| crystal | symmetry | case | method | result |
|---|---|---|---|---|
| Sr3Pd | Cmcm | neutral Pd vacancy, 24-atom cell | r2SCAN meta-GGA | DOS near EF (about ±0.4 eV) 0.758 states/eV per atom |
| GeNiPd | P4/nmm | Cr at the Ge position, 1-in-8 replacement | SCAN | DOS near EF (about ±0.4 eV) 0.345 states/eV per atom; spin polarization P close to the Fermi level 40.20 %; total magnetization of the cell 3.46 Bohr magnetons; largest local magnetic moment (spin contribution) 3.388 Bohr magnetons |
| C₅Ge₂Si₅Sn₂ | R3m | neutral Cu interstitial defect, cell size N_atoms = 42 | BEEF-vdW | DOS near EF (about ±0.4 eV) 0.117 states/eV per atom |
| AsGa₆N₅ | Cm | - | HSE06 hybrid DFT | DOS near EF (about ±0.4 eV) 0.024 states/eV per atom |
| B₄Ca₂Ir₅ | Fmmm | neutral vacancy on the Ir sublattice (site 3 of 3), cell size N_atoms = 44 | OFR2 | DOS near EF (about ±0.4 eV) 0.320 states/eV per atom |
| La₁₃Zn₂ | P1̄ | neutral vacancy on the La sublattice (site 1 of 7), cell size N_atoms = 30 | HSE06 hybrid DFT | DOS near EF (about ±0.4 eV) 1.081 states/eV per atom |
| Ni₄Sb₃SnSr₂ | P4̄m2 | neutral Sn on the Sr site, cell size N_atoms = 30 | N12 | DOS near EF (about ±0.4 eV) 0.565 states/eV per atom |
| LaMg₂Pt | Cmcm | - | N12 | DOS near EF (about ±0.4 eV) 0.583 states/eV per atom |
| Au₂Sn₃ | R3̄c | - | HSEsol | DOS near EF (about ±0.4 eV) 0.346 states/eV per atom |
| V2CGe | R3m | neutral V vacancy (site 1 of 2), 28-atom cell | r2SCAN+rVV10 | DOS near EF (about ±0.4 eV) 0.558 states/eV per atom |
| Pd₂S₂Y₇ | Imm2 | - | HISS | DOS near EF (about ±0.4 eV) 0.633 states/eV per atom |
| Al₅InN₃P₃ | P3m1 | C at the N position (site 1 of 3), 1-in-12 replacement | GGA-PBEsol | DOS near EF (about ±0.4 eV) 0.060 states/eV per atom |
| Al₅W | C2/c | - | AM05 | DOS near EF (about ±0.4 eV) 0.267 states/eV per atom |
| Co₆Ge₂Si | P6̄2m | - | WC | DOS near EF (about ±0.4 eV) 1.273 states/eV per atom; spin polarization P close to the Fermi level -56.29 %; largest local magnetic moment (spin contribution) 0.995 Bohr magnetons |
| Mn5Si3-type Si₃Y₅ | - | Pd at the Y position (8-fold site), 5% Pd doping | r2SCAN meta-GGA | DOS near EF (about ±0.4 eV) 0.544 states/eV per atom |
| LaMnNP | P4/nmm | neutral vacancy on the La sublattice, cell size N_atoms = 32 | r2SCAN meta-GGA | DOS near EF (about ±0.4 eV) 0.223 states/eV per atom; spin polarization P close to the Fermi level 2.10 %; total magnetization of the cell 14.12 Bohr magnetons; largest local magnetic moment (spin contribution) 2.011 Bohr magnetons |